Computed values

r2SCAN + transition-state theory run on a-In-Ti-O (In:Ti = 5:1) containing an H_i defect (remark: a learned potential made the glass; the activation energy is too high, to judge by measurements on In-Ga-Zn oxides) finished: standard deviation among samples of the activation energy of the defect diffusivity D, charge +1, 100 to 400 °C = 0.16 eV
DFT-r2SCAN run on amorphous Ga-Zn oxide (Ga:Zn = 1:1), O atom (of a hydroxyl; neighbours Zn at 1.99 Å (which has 4 O), Zn at 2.03 Å (4 O), Zn at 2.10 Å (4 O); H at 1.007 Å; 1.01 Å from the defect) at interstitial H (charge -1; as a hydroxyl; nearest metals Zn at 2.4 Å, Zn at 2.4 Å, Zn at 2.5 Å, Zn at 2.6 Å and Ga at 2.7 Å) (remark: such values missed their lab check; a learned potential made the glass; metals trap two of the electrons; includes a lasting rearrangement of the glass) finished: ¹⁷O NMR quadrupolar coupling parameter C_Q = -3.22 MHz, ηQ = 0.25
DFT-r2SCAN run on Ti substituting for Si at the coincidence interface of tetragonal WSi2(110) with Ti-terminated TiN(111), substituting on the most open Si site, one solute atom per 0.71 nm², matched at 4:9 surface cells, rotated by 0.2°, TiN strained by 1.2% and 0.4% (remark: not checked against measurements; an idealized interface, with no sites tried inside the TiN) finished: E_seg relative to a substitutional site in bulk WSi2 (negative if bound) = -0.57 eV
ωB97M-V/SMD//B3LYP-D4 run on H3PO4 attack on an InF2(H2O)-NHIn(OH)2(H2O) cluster representing InN with In–N bond rupture in aqueous medium, 3 further explicit waters, etchant at 1 mol/L, a path on which the metal first binds the new group (remark: this method missed its lab check; the metal has fewer neighbors than in many solids, so may react far more easily than its film; the metal may hold too few waters; ωB97M-V's barriers on metals are below measured ones; forms with a further bridge, which can be much lower, were left out) finished: gas-phase electronic component of the free-energy barrier at 25 °C = 33.9 kJ/mol, solvation contribution to the Gibbs free energy of activation (implicit solvent, 25 °C) = 42.4 kJ/mol, vibrational zero-point term in the activation Gibbs energy at T = 25 °C = 3.2 kJ/mol, thermal enthalpy correction to ΔG‡ (excluding ZPE) at 25 °C = -5.9 kJ/mol, contribution of the entropy of activation to ΔG‡ at 25 °C (−TΔS‡) = 12.3 kJ/mol
r2SCAN+rVV10 run on a Si dangling bond (backed by three O) near the interface of SiO2 on the polar faces of 4H-SiC, 4.6 Å into the amorphous SiO2 from interface 1, the Si face, (0001), of 4H-SiC against SiO2, total charge 0, reaction: Si• + H2S → Si-SH + H (remark: one path at one site in one model; not checked against measurements) finished: forward barrier height = 0.29 eV, reverse barrier = 0.06 eV, energy difference between final and initial states, E_f − Ei = 0.23 eV
LC-ωPBE-D3(BJ)/SMD//B3LYP-D4 with no outer waters run on aqueous conversion of [Pb(C3H4N2)2(H2O)4]²⁺ (distorted pentagonal pyramidal, singlet, ligand bound by 2 ring N, protonated at ring N ×2) to [Pb(C3H4N2)2(H2O)3]²⁺ (square pyramidal, singlet, ligand bound by 2 ring N, protonated at ring N ×2), balanced by liquid water; ligand, in any protonation state: pyrazole (remark: not checked against measurements) finished: standard Gibbs energy change at 25 °C = -16.6 kJ/mol
RPBE on r2SCAN+rVV10 geometries run on Pca2_1 Hf0.5Zr0.5O2(111) ferroelectric capacitor with Ir(111) electrodes under short-circuit boundary conditions, 6 cation planes thick, ordered alloy, fcc Ir strained to fit the film, abrupt single-domain model, polarization counted from cubic fluorite, with 1/2 H added for each outermost cation at its top interface, polarized away from the top interface (remark: the same calculation in HSE06 missed its lab check) finished: φBn at the interface where P points from the electrode into the film = 1.96 eV, electron barrier Φe at the interface with positive bound polarization charge = 2.05 eV, EF − EV at the interface that the polarisation points away from = 2.16 eV, hole Schottky barrier height with polarization pointing toward the interface = 2.07 eV
DFT-r2SCAN run on In2O3 with an amorphous structure, O atom (bonded to 4 In; 3.26 Å from the defect) at an O vacancy holding one H (charge +1; as H on metal; the missing O was bonded to 4 In; nearest metals In at 2.3 Å, In at 2.4 Å, In at 2.5 Å, In at 2.6 Å and In at 3.5 Å) (remark: not checked against measurements; a learned potential made the glass; without the cell's charged background, about 0.2 eV higher per unit of positive charge; with the core hole its sign may differ) finished: initial-state O 1s core-level binding energy shift relative to the O average in the defect-free film = 0.17 eV, O 1s binding energy shift without final-state effects, relative to the same atom in the absence of the defect = 0.02 eV
rev-vdW-DF2 run on bilayer of BiTeCl (Cl-Bi-Te from the bottom) on BiTeCl (Te-Bi-Cl from the bottom) in AbC AcB stacking, sites lettered from the bottom, anions in capitals (remark: not checked against measurements) finished: VBM relative to the vacuum level above = -6.009 eV, E_CBM − E_vac (top side) = -4.310 eV
harmonic transition-state theory on optB88-vdW//rev-vdW-DF2 run on MoO2Br2(a) → MoOBr2(a) + O(a) on the Mo(321) surface with a preadsorbed silicon density of 5.4 atoms/nm², 1.11 nm² cell (remark: the same calculation in rev-vdW-DF2 missed its lab check on clean surfaces' barriers; it may split as it lands; may be too fast, as any rise to the separated fragments isn't counted) finished: log10 k_fwd (s⁻¹) at 200 °C = 9.2, log10 k_fwd (s⁻¹) at 300 °C = 9.8, log10 k_fwd (s⁻¹) at 400 °C = 10.3
RPBE run on diffusion of the pair of substitutional P and a vacancy on Ni sites along the Σ9 (221)[1-10] symmetric tilt grain boundary in CsCl-type NiAl (remark: not checked against measurements; a lower path may exist) finished: [1-10] migration barrier = 1.82 eV
r2SCAN+rVV10 run on Pb-for-Ba substitution at the (100) 180° domain wall of tetragonal BaTiO3, with a and b clamped to SrTiO3, charge 0, defect at (0, 0, 0) of the non-polar parent's cell, one defect per 65 Å² of wall finished: shortest lead bond at the most stable domain-wall position = 2.56 Å, q_Bader(Pb) at the most stable domain-wall site = 1.42 e, minimum Pb bond length in the lower-energy domain = 2.56 Å, Bader charge on Pb in the energetically favoured domain = 1.42 e
r2SCAN with a full core hole run on amorphous In-Ga-Zn-O (In:Ga:Zn = 2:1:1), mean spectrum of 64 random O atoms, defect-free, 1 eV broadening, energy scale calibrated to ZnO's measured peak (remark: not checked against measurements; a learned potential made the glass) finished: maximum cross-section σ_max of the 1st of 2 O K-edge absorption peaks = 0.92 Mb, O K-edge XANES peak height (absolute cross section, 2nd of 2 peaks) = 0.76 Mb
RPBE on rescaled r2SCAN geometries run on RuSi [Pm-3m, no. 221], suspended (100)-oriented film, 3.06 nm in thickness,, 21 atomic layers, both faces Si-terminated, 300 K, current along [011] (remark: not checked against measurements) finished: conductance per unit width in the ballistic limit = 19.0 G₀/nm, ballistic conductance normalised to cross-sectional area = 0.475 ×10¹⁵ S/m², ballistic G/A as a fraction of the bulk value = 1.08, conductivity ratio σ/σ_bulk assuming equal, constant relaxation times = 0.687
r2SCAN+rVV10 run on OH-terminated α-cristobalite SiO2(101) with 4.9 single Si-OH groups per nm², band of the rock of CH3 bonded to C (the higher in wavenumber of 2 such; 2 modes per cell) at the reacting site after the step O-H* + Hf(MeCp)2Me(OMe) → O-Hf(MeCp)2Me* + MeOH, 1.6 nm² cell (remark: such values missed their lab check in r2SCAN+rVV10; the product may have lower forms) finished: ω_harm (intensity-weighted mean) = 1045 cm-1, harmonic wavenumber ν̃ of the deuterated analogue (D instead of H) = 858 cm-1
PBEsol on HSE06 geometries run on cubic diamond (C), defect pair of a substitutional Be atom and a substitutional Sn atom, charge +1, spin 1/2, about Cs symmetry, nucleus: C with 4 C at 1.53 to 1.55 Å, 2.36 Å from the atom with the most spin, mean of 2 alike finished: isotropic HFCC for ¹³C = 6.43 MHz, axial component b of the carbon-13 hyperfine tensor (A∥ = a + 2b) = 2.34 MHz, Voronoi spin population of the atom = 0.016 electrons